Calculated properties

According to DFT (PBEsol), PtCu₂ in Fd-3m, no. 227 has a total EPC strength λ of 0.204 and an electron mean free path (EMFP) at 300 K of 20.33 nm.
According to r2SCAN meta-GGA, BaSrSe2O6 in R-3 (+0.5% uniaxial strain along [1-100]) (remark: without LO-TO splitting) has an ω_max(Γ) of 793 1/cm.
According to DSH+SOC, Cd2HgZnS4 in R3m has a computed direct gap E_g,dir of 1.950 eV.
At the DFT (PBEsol) level, Cu₃Ir in Pmmm, no. 47 shows a density of states within about 0.2 eV of the Fermi energy of 0.722 states/eV per atom, a mean Fermi velocity ⟨v_F⟩ of 4.384 10⁵ m/s, an isotropic shear modulus μ (Hill approximation) of 63.46 GPa, a Hill-averaged Young's modulus of 172.8 GPa, a direction-averaged ω_p of 6.318 eV and a bulk resistivity × MFP, directional mean of 6.922 10⁻¹⁶ Ω m².
According to MS-B86bl, SnIn₂I₄ in C2/m, no. 12 has a cell volume per atom of 49.7 Å³ per atom.
At the HISS level, Mo₅Ti₃ in P-4m2, no. 115 shows a computed E_gap of 0.00 eV.
According to BEEF-vdW, TaSc₂Mg in Cmmm, no. 65 has a ΔH_f of 0.05 eV atom⁻¹.
According to HSE06 hybrid DFT, Cu₄MnMgSi₂S₈ in Pm, no. 6 has a ΔH_f of -0.82 eV atom⁻¹.
According to HISS, BiRhSe in P2₁3, no. 198 has a computed E_gap of 0.94 eV.
According to r2SCAN meta-GGA, InAlPAs in P3m1 (at 3 GPa) has a lattice parameter a of 4.031 Å, a unit-cell parameter c of 6.634 Å, a mass per unit volume of 4.405 g/cm3, a mean NN distance of 2.408 Å, a smallest first-neighbour distance of aluminum of 2.340 Å and a maximum first-shell bond length around aluminum of 2.453 Å.
At the MVS level, bismuth oxysulphide in P-3m1, no. 164 shows a computed direct gap E_g,dir of 2.456 eV.
At the PET-OMat-S (machine-learned potential) level, Cu₃BaO₄ in Cmmm, no. 65 (remark: without LO-TO splitting) shows an ω_max(Γ) of 531 1/cm.
Experimentally, TiS2 (CdI2 type, P-3m1) has a band gap of 0.3 eV (single crystal). According to HSE06+D3(BJ), TiS2 in R3m has a computed E_gap of 0.35 eV.
According to DFT-LDA, SnGeSi₄ in P3m1, no. 156 (remark: doubtful: the gap is so narrow that the bands may be crossed or inverted) has a computed E_gap of 0.10 eV.
At the DFT (PBEsol) level, tetragonal perovskite lead(II) titanate (uniaxially strained by +1.5% along [110], zero transverse strain) shows a computed direct gap E_g,dir of 2.306 eV.
At the optB88-vdW level, SnPb4SeTe4 in C2/m (remark: doubtful) shows a hole effective mass (harmonic mean over directions) of 0.122 mₑ.
At the PET-OMAD-S (machine-learned potential) level, Hg₃Zn₂MgS₅Se in Cm, no. 8 shows a cell volume per atom of 23.2 Å³ per atom.
According to r2SCAN meta-GGA, Pd₂La₂GeAs in P-6m2, no. 187 (at 2 GPa) (remark: without LO-TO splitting) has an ω_max(Γ) of 216 1/cm.
According to r2SCAN meta-GGA, ordered Be₂Zr₀.₅Ti₀.₅ in Immm, no. 71 (+1% (001) biaxial strain) has a density of states within about 0.2 eV of the Fermi energy of 0.523 states/eV per atom, a total energy per atom referenced to zero strain of 2.150 meV per atom and an avg. in-plane stress (+ = tension) of 2.662 GPa.
At the r2SCAN+rVV10 level, MgCd2SeTe2 in Cm (remark: doubtful: it includes the strain energy of another functional's geometry) shows a ΔH_f of -0.76 eV atom⁻¹.
At the HSE06 hybrid DFT level, Tl₂Li₃Br₅ in C2/m, no. 12 shows a cell volume per atom of 28.5 Å³ per atom.
At the DFT-LDA level, Cd₅S₃SeTe in Imm2, no. 44 shows an average electron effective mass of 0.08 mₑ.
According to PET-MAD-S 1.6 (machine-learned potential), B19 MoRh in Pmma (+3% shear strain between [100] and [001]) (remark: without LO-TO splitting) has an ω_max(Γ) of 221 1/cm.
At the HSE06+D3(BJ) level, CN₂OS₂ in P2₁2₁2₁, no. 19 (at 1 GPa) (remark: without LO-TO splitting) shows an ω_max(Γ) of 2286 1/cm.
At the DFT (PBEsol) level, Ga₄PAsSb₂ in Pmm2, no. 25 shows an elastic-constant Debye temperature T_D of 292.8 K.
At the r2SCAN meta-GGA level, GaIn₄YN₆ in C2/m, no. 12 shows an average electron effective mass of 0.10 mₑ.
According to DFT (PBEsol), HfNiCuIn in F-43m has a cell volume per atom of 15.2 Å³ per atom.
According to PET-MAD-S 1.6 (machine-learned potential), MoTi₃Hf₂N₆ in P-3m1, no. 164 has a K_0 of 243 GPa.
At the DFT (PBEsol) level, Mg6Ga3Si2Ge in C2 (-0.8% biaxial strain in the (001) plane) shows a density of states within about 0.4 eV of the Fermi energy of 0.228 states/eV per atom, a total energy per atom referenced to zero strain of 1.027 meV per atom and an avg. in-plane stress (+ = tension) of -1.109 GPa.
According to N12, Ac₂CdO₄ in I4/mmm, no. 139 (with the lattice vectors of MgAc₂O₄) has a density of states within about 0.2 eV of the Fermi energy of 0.064 states/eV per atom.
At the HSE06 hybrid DFT level, Rh₂Cu in I4/mmm, no. 139 shows a cell volume per atom of 13.2 Å³ per atom.
According to DFT (PBEsol), Cd₂MgS₂Se in Imm2, no. 44 has a lowest zone-center optical phonon frequency (negative if imaginary) of 48.57 1/cm, an average ε_∞ of 5.774 and a long-wavelength index of refraction (isotropic average) of 2.403.